Relaxed structures from a DFT study of an adlayer of atomic Si on Al/Cu-terminated η2-CuAl(001) (axes b < c < a)

They can include metastable forms and reference structures, such as a clean host or a free molecule. Learned potentials proposed many of the starting structures, and made any amorphous part.

A slab (Al60Cu55Si21), relaxed in rev-vdW-DF2 with the first 80 atoms held:
136
Lattice="11.861 0 0 -5.7262 10.3872 0 0 0 27.5" pbc="T T F"
Al 3.222 1.439 6
Cu 5.719 1.651 6.026
Al -0.295 3.516 6
Cu 2.202 3.728 6.026
Al 8.048 5.594 6
Cu -1.315 5.806 6.026
Al 4.531 7.671 6
Cu 7.028 7.883 6.026
Al 1.013 9.749 6
Cu 3.511 9.961 6.026
Al 8.217 1.863 6.053
Al 4.699 3.94 6.053
Al 1.182 6.018 6.053
Al -2.335 8.095 6.053
Al 6.008 10.173 6.053
Cu 1.074 1.818 7.314
Cu 9.417 3.895 7.314
Cu 5.9 5.973 7.314
Cu 2.382 8.05 7.314
Cu -1.135 10.128 7.314
Cu 10.333 1.429 7.399
Cu 6.815 3.507 7.399
Cu 3.298 5.584 7.399
Cu -0.219 7.662 7.399
Cu -3.737 9.739 7.399
Al 5.745 1.694 8.638
Al 2.228 3.772 8.638
Al -1.29 5.849 8.638
Al 7.054 7.926 8.638
Al 3.536 10.004 8.638
Al 2.954 0.985 8.86
Al -0.563 3.063 8.86
Al 7.78 5.14 8.86
Al 4.263 7.217 8.86
Al 0.745 9.295 8.86
Al 0.163 0.276 9.083
Al 8.507 2.353 9.083
Al 4.989 4.431 9.083
Al 1.472 6.508 9.083
Al -2.046 8.586 9.083
Cu 7.436 0.541 10.321
Cu 3.919 2.618 10.321
Cu 0.401 4.696 10.321
Cu -3.116 6.773 10.321
Cu 5.227 8.851 10.321
Cu 4.834 0.152 10.406
Cu 1.317 2.229 10.406
Cu -2.201 4.307 10.406
Cu 6.143 6.384 10.406
Cu 2.625 8.462 10.406
Al 9.552 0.107 11.668
Cu 0.189 0.319 11.694
Al 2.686 0.531 11.72
Al 6.035 2.185 11.668
Cu 8.532 2.397 11.694
Al -0.832 2.608 11.72
Al 2.517 4.262 11.668
Cu 5.015 4.474 11.694
Al 7.512 4.686 11.72
Al -1 6.34 11.668
Cu 1.497 6.551 11.694
Al 3.995 6.763 11.72
Al -4.518 8.417 11.668
Cu -2.02 8.629 11.694
Al 0.477 8.841 11.72
Cu 7.404 0.486 12.982
Cu 3.886 2.564 12.982
Cu 0.369 4.641 12.982
Cu -3.148 6.718 12.982
Cu 5.195 8.796 12.982
Cu 4.802 0.097 13.067
Cu 1.284 2.175 13.067
Cu -2.233 4.252 13.067
Cu 6.111 6.33 13.067
Cu 2.593 8.407 13.067
Al 0.214 0.362 14.305
Al 8.557 2.44 14.305
Al 5.04 4.517 14.305
Al 1.523 6.595 14.305
Al -1.995 8.672 14.305
Al -1.166 5.994 14.358
Al 7.087 8.032 14.427
Al 5.767 1.722 14.561
Al 2.234 3.82 14.558
Al 3.573 10.067 14.576
Al 2.989 1.018 14.746
Al 7.775 5.15 14.733
Al -0.577 3.102 14.78
Al 4.315 7.246 14.774
Al 0.757 9.336 14.753
Cu -2.894 7.107 15.915
Cu 3.223 5.434 16.019
Cu -0.306 7.501 15.994
Cu -3.829 9.586 15.974
Cu 7.6 0.923 16.098
Cu 4.183 2.967 16.082
Cu 6.689 3.36 16.108
Cu 0.707 5.106 16.212
Cu 5.435 9.269 16.159
Cu 10.164 1.285 16.259
Al -1.698 5.081 16.717
Al 6.819 7.419 17.062
Cu 3.249 0.973 17.273
Cu -0.231 3.04 17.268
Cu 7.831 5.253 17.312
Cu 4.293 7.331 17.304
Cu 0.572 9.447 17.293
Al -1.905 8.866 17.45
Al 3.087 9.531 17.438
Al 0.641 0.767 17.456
Al 2.258 3.441 17.541
Al 5.269 4.941 17.464
Al 1.736 7.037 17.502
Al 8.588 2.841 17.636
Al 5.721 1.544 17.776
Si 0.025 5.05 18.635
Si 10.134 0.901 18.764
Si 5.771 8.325 19.116
Si -2.34 4.985 19.157
Si -3.332 10.337 19.337
Si 7.749 6.636 19.412
Si -0.246 8.169 19.446
Si 3.713 1.823 19.587
Si 3.459 7.449 19.585
Si 1.034 10.069 19.562
Si 0.347 2.889 19.746
Si 4.419 5.317 19.858
Si 7.171 3.121 20.048
Si 0.16 0.163 20.106
Si 2.593 3.8 20.064
Si 1.221 6.47 20.091
Si -2.502 8.268 20.07
Si 9.504 2.813 20.162
Si 3.24 9.753 20.308
Si 5.735 1.434 20.637
Si 6.535 5.218 20.919

A slab (Al60Cu55Si21), relaxed in rev-vdW-DF2 with the first 80 atoms held:
136
Lattice="11.861 0 0 -5.7262 10.3872 0 0 0 27.5" pbc="T T F"
Al 3.222 1.439 6
Cu 5.719 1.651 6.026
Al -0.295 3.516 6
Cu 2.202 3.728 6.026
Al 8.048 5.594 6
Cu -1.315 5.806 6.026
Al 4.531 7.671 6
Cu 7.028 7.883 6.026
Al 1.013 9.749 6
Cu 3.511 9.961 6.026
Al 8.217 1.863 6.053
Al 4.699 3.94 6.053
Al 1.182 6.018 6.053
Al -2.335 8.095 6.053
Al 6.008 10.173 6.053
Cu 1.074 1.818 7.314
Cu 9.417 3.895 7.314
Cu 5.9 5.973 7.314
Cu 2.382 8.05 7.314
Cu -1.135 10.128 7.314
Cu 10.333 1.429 7.399
Cu 6.815 3.507 7.399
Cu 3.298 5.584 7.399
Cu -0.219 7.662 7.399
Cu -3.737 9.739 7.399
Al 5.745 1.694 8.638
Al 2.228 3.772 8.638
Al -1.29 5.849 8.638
Al 7.054 7.926 8.638
Al 3.536 10.004 8.638
Al 2.954 0.985 8.86
Al -0.563 3.063 8.86
Al 7.78 5.14 8.86
Al 4.263 7.217 8.86
Al 0.745 9.295 8.86
Al 0.163 0.276 9.083
Al 8.507 2.353 9.083
Al 4.989 4.431 9.083
Al 1.472 6.508 9.083
Al -2.046 8.586 9.083
Cu 7.436 0.541 10.321
Cu 3.919 2.618 10.321
Cu 0.401 4.696 10.321
Cu -3.116 6.773 10.321
Cu 5.227 8.851 10.321
Cu 4.834 0.152 10.406
Cu 1.317 2.229 10.406
Cu -2.201 4.307 10.406
Cu 6.143 6.384 10.406
Cu 2.625 8.462 10.406
Al 9.552 0.107 11.668
Cu 0.189 0.319 11.694
Al 2.686 0.531 11.72
Al 6.035 2.185 11.668
Cu 8.532 2.397 11.694
Al -0.832 2.608 11.72
Al 2.517 4.262 11.668
Cu 5.015 4.474 11.694
Al 7.512 4.686 11.72
Al -1 6.34 11.668
Cu 1.497 6.551 11.694
Al 3.995 6.763 11.72
Al -4.518 8.417 11.668
Cu -2.02 8.629 11.694
Al 0.477 8.841 11.72
Cu 7.404 0.486 12.982
Cu 3.886 2.564 12.982
Cu 0.369 4.641 12.982
Cu -3.148 6.718 12.982
Cu 5.195 8.796 12.982
Cu 4.802 0.097 13.067
Cu 1.284 2.175 13.067
Cu -2.233 4.252 13.067
Cu 6.111 6.33 13.067
Cu 2.593 8.407 13.067
Al 0.214 0.362 14.305
Al 8.557 2.44 14.305
Al 5.04 4.517 14.305
Al 1.523 6.595 14.305
Al -1.995 8.672 14.305
Al 2.262 3.813 14.55
Al -1.233 5.912 14.457
Al 7.071 8.002 14.476
Al 3.563 10.048 14.545
Al 5.764 1.713 14.55
Al 2.972 1.008 14.736
Al 0.76 9.318 14.711
Al -0.556 3.106 14.794
Al 7.806 5.178 14.768
Al 4.281 7.243 14.815
Cu 7.642 0.88 16.037
Cu 0.668 5.071 16.018
Cu -2.897 7.144 15.96
Cu -0.331 7.523 15.954
Cu -3.845 9.593 15.99
Cu 4.14 2.982 16.054
Cu 6.763 3.314 16.102
Cu 5.409 9.237 16.077
Cu 10.25 1.242 16.16
Cu 3.174 5.414 16.182
Al 5.483 5.181 17.113
Al 9.036 3.075 17.247
Cu 0.627 9.41 17.221
Cu 3.064 1.039 17.275
Cu -0.338 3.239 17.338
Al -1.419 5.61 17.279
Al 6.9 7.648 17.294
Al 0.556 0.812 17.443
Cu 7.958 5.374 17.387
Cu 4.312 7.386 17.401
Al -1.85 8.954 17.449
Al 5.491 1.298 17.485
Al 1.587 7.035 17.517
Al 3.064 9.472 17.47
Al 2.133 3.437 17.579
Si 6.814 3.308 18.512
Si 9.982 0.988 18.651
Si 3.671 5.379 18.872
Si 2.201 0.08 19.45
Si 3.591 1.935 19.486
Si -0.538 4.911 19.506
Si 5.732 8.273 19.467
Si 0.834 10.156 19.477
Si 0.404 2.796 19.615
Si 7.496 6.543 19.622
Si 8.994 4.723 19.671
Si 3.483 7.578 19.813
Si -0.441 8.278 19.805
Si -2.733 8.302 19.862
Si 8.514 2.405 20.028
Si 5.71 4.785 20.031
Si 1.102 6.544 19.963
Si -0.068 0.307 20.089
Si 5.865 1.909 20.205
Si 3.048 9.939 20.221
Si 2.438 3.842 20.256

A slab (Al60Cu55Si21), relaxed in rev-vdW-DF2 with the first 80 atoms held:
136
Lattice="11.861 0 0 -5.7262 10.3872 0 0 0 27.5" pbc="T T F"
Al 3.222 1.439 6
Cu 5.719 1.651 6.026
Al -0.295 3.516 6
Cu 2.202 3.728 6.026
Al 8.048 5.594 6
Cu -1.315 5.806 6.026
Al 4.531 7.671 6
Cu 7.028 7.883 6.026
Al 1.013 9.749 6
Cu 3.511 9.961 6.026
Al 8.217 1.863 6.053
Al 4.699 3.94 6.053
Al 1.182 6.018 6.053
Al -2.335 8.095 6.053
Al 6.008 10.173 6.053
Cu 1.074 1.818 7.314
Cu 9.417 3.895 7.314
Cu 5.9 5.973 7.314
Cu 2.382 8.05 7.314
Cu -1.135 10.128 7.314
Cu 10.333 1.429 7.399
Cu 6.815 3.507 7.399
Cu 3.298 5.584 7.399
Cu -0.219 7.662 7.399
Cu -3.737 9.739 7.399
Al 5.745 1.694 8.638
Al 2.228 3.772 8.638
Al -1.29 5.849 8.638
Al 7.054 7.926 8.638
Al 3.536 10.004 8.638
Al 2.954 0.985 8.86
Al -0.563 3.063 8.86
Al 7.78 5.14 8.86
Al 4.263 7.217 8.86
Al 0.745 9.295 8.86
Al 0.163 0.276 9.083
Al 8.507 2.353 9.083
Al 4.989 4.431 9.083
Al 1.472 6.508 9.083
Al -2.046 8.586 9.083
Cu 7.436 0.541 10.321
Cu 3.919 2.618 10.321
Cu 0.401 4.696 10.321
Cu -3.116 6.773 10.321
Cu 5.227 8.851 10.321
Cu 4.834 0.152 10.406
Cu 1.317 2.229 10.406
Cu -2.201 4.307 10.406
Cu 6.143 6.384 10.406
Cu 2.625 8.462 10.406
Al 9.552 0.107 11.668
Cu 0.189 0.319 11.694
Al 2.686 0.531 11.72
Al 6.035 2.185 11.668
Cu 8.532 2.397 11.694
Al -0.832 2.608 11.72
Al 2.517 4.262 11.668
Cu 5.015 4.474 11.694
Al 7.512 4.686 11.72
Al -1 6.34 11.668
Cu 1.497 6.551 11.694
Al 3.995 6.763 11.72
Al -4.518 8.417 11.668
Cu -2.02 8.629 11.694
Al 0.477 8.841 11.72
Cu 7.404 0.486 12.982
Cu 3.886 2.564 12.982
Cu 0.369 4.641 12.982
Cu -3.148 6.718 12.982
Cu 5.195 8.796 12.982
Cu 4.802 0.097 13.067
Cu 1.284 2.175 13.067
Cu -2.233 4.252 13.067
Cu 6.111 6.33 13.067
Cu 2.593 8.407 13.067
Al 0.214 0.362 14.305
Al 8.557 2.44 14.305
Al 5.04 4.517 14.305
Al 1.523 6.595 14.305
Al -1.995 8.672 14.305
Al 2.262 3.812 14.55
Al -1.232 5.913 14.457
Al 7.071 8.002 14.476
Al 3.563 10.048 14.545
Al 5.764 1.712 14.551
Al 2.972 1.007 14.736
Al 0.76 9.318 14.712
Al -0.556 3.106 14.793
Al 7.806 5.178 14.767
Al 4.281 7.243 14.815
Cu 7.642 0.879 16.037
Cu 0.668 5.072 16.019
Cu -2.897 7.145 15.959
Cu -0.331 7.524 15.955
Cu -3.845 9.593 15.99
Cu 4.14 2.983 16.055
Cu 6.764 3.314 16.102
Cu 5.409 9.237 16.077
Cu 10.249 1.242 16.16
Cu 3.174 5.415 16.178
Al 5.479 5.178 17.116
Al 9.038 3.074 17.249
Cu 0.625 9.411 17.224
Cu 3.065 1.039 17.274
Cu -0.335 3.239 17.336
Al -1.42 5.609 17.278
Al 6.897 7.644 17.291
Al 0.556 0.813 17.442
Cu 7.957 5.372 17.383
Cu 4.311 7.383 17.4
Al -1.851 8.954 17.45
Al 5.491 1.3 17.486
Al 1.588 7.034 17.517
Al 3.064 9.469 17.471
Al 2.136 3.44 17.582
Si 6.817 3.307 18.512
Si 9.984 0.985 18.651
Si 3.68 5.377 18.89
Si 2.202 0.082 19.447
Si 3.592 1.934 19.486
Si -0.527 4.918 19.505
Si 5.737 8.272 19.467
Si 0.835 10.16 19.479
Si 0.402 2.797 19.614
Si 7.503 6.544 19.62
Si 9.007 4.727 19.664
Si 3.485 7.581 19.807
Si -0.441 8.283 19.804
Si -2.732 8.306 19.866
Si 8.522 2.411 20.024
Si 5.723 4.782 20.04
Si 1.104 6.553 19.966
Si -0.067 0.306 20.09
Si 5.864 1.913 20.207
Si 3.049 9.939 20.222
Si 2.436 3.837 20.259

A slab (Al60Cu55Si22), relaxed in rev-vdW-DF2 with the first 80 atoms held:
137
Lattice="11.861 0 0 -5.7262 10.3872 0 0 0 27.5" pbc="T T F"
Al 3.222 1.439 6
Cu 5.719 1.651 6.026
Al -0.295 3.516 6
Cu 2.202 3.728 6.026
Al 8.048 5.594 6
Cu -1.315 5.806 6.026
Al 4.531 7.671 6
Cu 7.028 7.883 6.026
Al 1.013 9.749 6
Cu 3.511 9.961 6.026
Al 8.217 1.863 6.053
Al 4.699 3.94 6.053
Al 1.182 6.018 6.053
Al -2.335 8.095 6.053
Al 6.008 10.173 6.053
Cu 1.074 1.818 7.314
Cu 9.417 3.895 7.314
Cu 5.9 5.973 7.314
Cu 2.382 8.05 7.314
Cu -1.135 10.128 7.314
Cu 10.333 1.429 7.399
Cu 6.815 3.507 7.399
Cu 3.298 5.584 7.399
Cu -0.219 7.662 7.399
Cu -3.737 9.739 7.399
Al 5.745 1.694 8.638
Al 2.228 3.772 8.638
Al -1.29 5.849 8.638
Al 7.054 7.926 8.638
Al 3.536 10.004 8.638
Al 2.954 0.985 8.86
Al -0.563 3.063 8.86
Al 7.78 5.14 8.86
Al 4.263 7.217 8.86
Al 0.745 9.295 8.86
Al 0.163 0.276 9.083
Al 8.507 2.353 9.083
Al 4.989 4.431 9.083
Al 1.472 6.508 9.083
Al -2.046 8.586 9.083
Cu 7.436 0.541 10.321
Cu 3.919 2.618 10.321
Cu 0.401 4.696 10.321
Cu -3.116 6.773 10.321
Cu 5.227 8.851 10.321
Cu 4.834 0.152 10.406
Cu 1.317 2.229 10.406
Cu -2.201 4.307 10.406
Cu 6.143 6.384 10.406
Cu 2.625 8.462 10.406
Al 9.552 0.107 11.668
Cu 0.189 0.319 11.694
Al 2.686 0.531 11.72
Al 6.035 2.185 11.668
Cu 8.532 2.397 11.694
Al -0.832 2.608 11.72
Al 2.517 4.262 11.668
Cu 5.015 4.474 11.694
Al 7.512 4.686 11.72
Al -1 6.34 11.668
Cu 1.497 6.551 11.694
Al 3.995 6.763 11.72
Al -4.518 8.417 11.668
Cu -2.02 8.629 11.694
Al 0.477 8.841 11.72
Cu 7.404 0.486 12.982
Cu 3.886 2.564 12.982
Cu 0.369 4.641 12.982
Cu -3.148 6.718 12.982
Cu 5.195 8.796 12.982
Cu 4.802 0.097 13.067
Cu 1.284 2.175 13.067
Cu -2.233 4.252 13.067
Cu 6.111 6.33 13.067
Cu 2.593 8.407 13.067
Al 0.214 0.362 14.305
Al 8.557 2.44 14.305
Al 5.04 4.517 14.305
Al 1.523 6.595 14.305
Al -1.995 8.672 14.305
Al -1.238 5.87 14.549
Al 7.088 7.959 14.516
Al 3.543 10.043 14.517
Al 5.725 1.728 14.569
Al 2.25 3.834 14.56
Al 2.97 0.999 14.716
Al 4.253 7.195 14.709
Al -0.535 3.148 14.824
Al 7.831 5.186 14.767
Al 0.772 9.364 14.776
Cu 5.441 9.193 15.92
Cu 7.606 0.958 16.048
Cu 10.199 1.3 16.041
Cu 6.677 3.439 15.983
Cu -2.876 7.116 16.017
Cu -0.215 7.515 15.972
Cu 4.162 3.004 16.114
Cu -3.804 9.522 16.108
Cu 0.608 5.08 16.192
Cu 3.18 5.392 16.184
Al 0.555 0.946 17.182
Cu 3.173 1.049 17.185
Cu 4.328 7.378 17.178
Al 8.675 2.999 17.29
Al 5.445 5.049 17.378
Cu 7.944 5.344 17.364
Al 1.736 7.186 17.407
Al -1.649 8.905 17.357
Cu 0.745 9.576 17.353
Al 3.27 9.609 17.365
Cu -0.538 3.283 17.477
Al 2.024 3.314 17.54
Al 6.852 7.662 17.492
Al 5.8 1.729 17.745
Al -1.36 5.919 17.677
Si 10.175 1.28 18.453
Si 3.197 5.41 18.748
Si -3.69 9.944 18.716
Si 4.893 8.335 19.251
Si 3.784 1.448 19.475
Si -0.463 9.871 19.543
Si 8.642 4.325 19.557
Si 7.255 6.167 19.596
Si 1.809 9.321 19.568
Si 7.628 2.217 19.702
Si -1.654 7.808 19.747
Si 11.802 0.06 19.824
Si 0.355 2.492 19.794
Si -0.912 4.416 19.783
Si 5.204 5.114 20.079
Si 1.93 7.009 20.076
Si 2.508 3.389 20.201
Si 5.485 2.808 20.416
Si 9.048 0.522 20.505
Si -3.844 8.232 20.501
Si -0.185 6.346 20.856
Si 4.108 6.991 21.117

A slab (Al60Cu55Si22), relaxed in rev-vdW-DF2 with the first 80 atoms held:
137
Lattice="11.861 0 0 -5.7262 10.3872 0 0 0 27.5" pbc="T T F"
Al 3.222 1.439 6
Cu 5.719 1.651 6.026
Al -0.295 3.516 6
Cu 2.202 3.728 6.026
Al 8.048 5.594 6
Cu -1.315 5.806 6.026
Al 4.531 7.671 6
Cu 7.028 7.883 6.026
Al 1.013 9.749 6
Cu 3.511 9.961 6.026
Al 8.217 1.863 6.053
Al 4.699 3.94 6.053
Al 1.182 6.018 6.053
Al -2.335 8.095 6.053
Al 6.008 10.173 6.053
Cu 1.074 1.818 7.314
Cu 9.417 3.895 7.314
Cu 5.9 5.973 7.314
Cu 2.382 8.05 7.314
Cu -1.135 10.128 7.314
Cu 10.333 1.429 7.399
Cu 6.815 3.507 7.399
Cu 3.298 5.584 7.399
Cu -0.219 7.662 7.399
Cu -3.737 9.739 7.399
Al 5.745 1.694 8.638
Al 2.228 3.772 8.638
Al -1.29 5.849 8.638
Al 7.054 7.926 8.638
Al 3.536 10.004 8.638
Al 2.954 0.985 8.86
Al -0.563 3.063 8.86
Al 7.78 5.14 8.86
Al 4.263 7.217 8.86
Al 0.745 9.295 8.86
Al 0.163 0.276 9.083
Al 8.507 2.353 9.083
Al 4.989 4.431 9.083
Al 1.472 6.508 9.083
Al -2.046 8.586 9.083
Cu 7.436 0.541 10.321
Cu 3.919 2.618 10.321
Cu 0.401 4.696 10.321
Cu -3.116 6.773 10.321
Cu 5.227 8.851 10.321
Cu 4.834 0.152 10.406
Cu 1.317 2.229 10.406
Cu -2.201 4.307 10.406
Cu 6.143 6.384 10.406
Cu 2.625 8.462 10.406
Al 9.552 0.107 11.668
Cu 0.189 0.319 11.694
Al 2.686 0.531 11.72
Al 6.035 2.185 11.668
Cu 8.532 2.397 11.694
Al -0.832 2.608 11.72
Al 2.517 4.262 11.668
Cu 5.015 4.474 11.694
Al 7.512 4.686 11.72
Al -1 6.34 11.668
Cu 1.497 6.551 11.694
Al 3.995 6.763 11.72
Al -4.518 8.417 11.668
Cu -2.02 8.629 11.694
Al 0.477 8.841 11.72
Cu 7.404 0.486 12.982
Cu 3.886 2.564 12.982
Cu 0.369 4.641 12.982
Cu -3.148 6.718 12.982
Cu 5.195 8.796 12.982
Cu 4.802 0.097 13.067
Cu 1.284 2.175 13.067
Cu -2.233 4.252 13.067
Cu 6.111 6.33 13.067
Cu 2.593 8.407 13.067
Al 0.214 0.362 14.305
Al 8.557 2.44 14.305
Al 5.04 4.517 14.305
Al 1.523 6.595 14.305
Al -1.995 8.672 14.305
Al 5.759 1.729 14.545
Al -1.267 5.893 14.531
Al 7.076 7.972 14.514
Al 3.556 10.022 14.535
Al 2.273 3.814 14.561
Al 2.973 1.004 14.695
Al -0.55 3.096 14.723
Al 7.808 5.191 14.787
Al 4.298 7.258 14.798
Al 0.761 9.345 14.758
Cu 10.223 1.259 16.016
Cu 6.713 3.388 16.01
Cu 0.614 5.085 16.024
Cu -0.317 7.543 15.971
Cu -3.801 9.563 16.006
Cu 7.614 0.923 16.071
Cu 4.192 3.003 16.104
Cu 3.224 5.442 16.144
Cu -2.893 7.119 16.058
Cu 5.468 9.206 16.081
Al 0.58 0.858 17.239
Cu 3.118 1.069 17.151
Cu -0.481 3.203 17.223
Al 8.793 3.036 17.259
Cu 0.611 9.536 17.304
Al 1.979 3.375 17.429
Cu 7.973 5.278 17.405
Al 1.64 7.225 17.385
Cu 4.377 7.411 17.426
Al 3.209 9.617 17.448
Al 5.497 4.97 17.461
Al -1.37 5.604 17.532
Al 6.924 7.614 17.481
Al -1.819 8.913 17.486
Al 5.672 1.575 17.679
Si 10.189 1.33 18.422
Si 3.204 5.541 18.541
Si -3.53 10.366 19.102
Si 3.363 1.989 19.358
Si 7.666 2.034 19.511
Si 5.215 8.854 19.543
Si 1.569 8.977 19.507
Si -0.012 3.217 19.604
Si 6.953 5.824 19.614
Si 8.586 4.2 19.713
Si -0.485 9.939 19.675
Si 0.114 0.779 19.935
Si -0.659 6.062 19.92
Si -1.912 8.075 19.924
Si 2.238 3.924 20.045
Si 1.645 6.707 20.027
Si -4.296 8.131 19.977
Si 9.011 0.072 20.124
Si 4.931 4.591 20.093
Si 5.447 1.903 20.375
Si 4.112 6.869 20.405
Si -1.444 4.241 21.195

A slab (Al60Cu55Si22), relaxed in rev-vdW-DF2 with the first 80 atoms held:
137
Lattice="11.861 0 0 -5.7262 10.3872 0 0 0 27.5" pbc="T T F"
Al 3.222 1.439 6
Cu 5.719 1.651 6.026
Al -0.295 3.516 6
Cu 2.202 3.728 6.026
Al 8.048 5.594 6
Cu -1.315 5.806 6.026
Al 4.531 7.671 6
Cu 7.028 7.883 6.026
Al 1.013 9.749 6
Cu 3.511 9.961 6.026
Al 8.217 1.863 6.053
Al 4.699 3.94 6.053
Al 1.182 6.018 6.053
Al -2.335 8.095 6.053
Al 6.008 10.173 6.053
Cu 1.074 1.818 7.314
Cu 9.417 3.895 7.314
Cu 5.9 5.973 7.314
Cu 2.382 8.05 7.314
Cu -1.135 10.128 7.314
Cu 10.333 1.429 7.399
Cu 6.815 3.507 7.399
Cu 3.298 5.584 7.399
Cu -0.219 7.662 7.399
Cu -3.737 9.739 7.399
Al 5.745 1.694 8.638
Al 2.228 3.772 8.638
Al -1.29 5.849 8.638
Al 7.054 7.926 8.638
Al 3.536 10.004 8.638
Al 2.954 0.985 8.86
Al -0.563 3.063 8.86
Al 7.78 5.14 8.86
Al 4.263 7.217 8.86
Al 0.745 9.295 8.86
Al 0.163 0.276 9.083
Al 8.507 2.353 9.083
Al 4.989 4.431 9.083
Al 1.472 6.508 9.083
Al -2.046 8.586 9.083
Cu 7.436 0.541 10.321
Cu 3.919 2.618 10.321
Cu 0.401 4.696 10.321
Cu -3.116 6.773 10.321
Cu 5.227 8.851 10.321
Cu 4.834 0.152 10.406
Cu 1.317 2.229 10.406
Cu -2.201 4.307 10.406
Cu 6.143 6.384 10.406
Cu 2.625 8.462 10.406
Al 9.552 0.107 11.668
Cu 0.189 0.319 11.694
Al 2.686 0.531 11.72
Al 6.035 2.185 11.668
Cu 8.532 2.397 11.694
Al -0.832 2.608 11.72
Al 2.517 4.262 11.668
Cu 5.015 4.474 11.694
Al 7.512 4.686 11.72
Al -1 6.34 11.668
Cu 1.497 6.551 11.694
Al 3.995 6.763 11.72
Al -4.518 8.417 11.668
Cu -2.02 8.629 11.694
Al 0.477 8.841 11.72
Cu 7.404 0.486 12.982
Cu 3.886 2.564 12.982
Cu 0.369 4.641 12.982
Cu -3.148 6.718 12.982
Cu 5.195 8.796 12.982
Cu 4.802 0.097 13.067
Cu 1.284 2.175 13.067
Cu -2.233 4.252 13.067
Cu 6.111 6.33 13.067
Cu 2.593 8.407 13.067
Al 0.214 0.362 14.305
Al 8.557 2.44 14.305
Al 5.04 4.517 14.305
Al 1.523 6.595 14.305
Al -1.995 8.672 14.305
Al 5.776 1.738 14.529
Al 2.254 3.861 14.54
Al -1.236 5.869 14.54
Al 7.054 7.957 14.546
Al 3.527 10.055 14.511
Al 2.963 1 14.746
Al 7.82 5.146 14.685
Al 4.249 7.209 14.745
Al -0.537 3.128 14.777
Al 0.802 9.392 14.823
Cu 10.294 1.269 15.928
Cu -0.226 7.525 15.928
Cu 6.665 3.418 15.955
Cu -2.859 7.139 15.966
Cu 5.427 9.233 15.964
Cu 4.085 2.982 16.053
Cu 0.571 5.029 16.141
Cu -3.822 9.54 16.113
Cu 7.677 1.018 16.246
Cu 3.1 5.439 16.267
Cu 7.901 5.373 17.142
Al 5.422 5.125 17.237
Cu 4.375 7.39 17.221
Cu 3.059 1.028 17.295
Al 0.381 0.875 17.391
Cu -0.693 3.233 17.412
Al -1.614 8.925 17.371
Cu 0.819 9.445 17.409
Al 3.332 9.603 17.397
Al 5.539 1.426 17.466
Al 1.912 3.28 17.479
Al 6.903 7.614 17.517
Al -1.444 5.799 17.582
Al 1.512 6.989 17.645
Si 9.372 1.729 18.02
Al 7.54 3.285 18.234
Si -3.792 9.713 18.666
Si 3.295 5.151 18.807
Si 5.041 8.32 19.291
Si 3.921 1.322 19.528
Si 7.646 5.703 19.467
Si 0.397 2.424 19.604
Si 1.872 9.113 19.632
Si -0.395 9.734 19.65
Si -1.082 4.209 19.684
Si -1.627 7.734 19.736
Si 0.133 6.195 19.847
Si 9.353 0.329 19.986
Si 5.803 2.675 20.017
Si 5.417 5.015 20.004
Si -0.03 0.056 20.078
Si 2.533 3.22 20.229
Si 2.337 6.864 20.306
Si -3.947 7.931 20.345
Si 8.033 2.288 20.583
Si 8.918 4.421 21.099
Si 4.586 6.928 21.245
